Crystal  Case  Method  Remark  Core-level N 1s binding-energy shift (relative to N bonded to 2 C in gaseous pyridine) [eV]  Initial-state part of the N 1s shift (relative to N bonded to 2 C in gaseous pyridine) [eV]  Final-state (screening) part of the N 1s shift (relative to N bonded to 2 C in gaseous pyridine) [eV]
dehydrated amorphous SiO<sub>2</sub> with strained, exposed Si sites and 1.4 free OH/nm²  N atom (bonded to 2 C, and to Si of the surface) of intact adsorbed pyridine, θ = 0.69 nm⁻²  r2SCAN ΔSCF on r2SCAN+rVV10 geometries  not checked against measurements; one small patch, and a learned potential made the glass; the surface is metastable, as it has a lower form  2.43  3.37  -0.94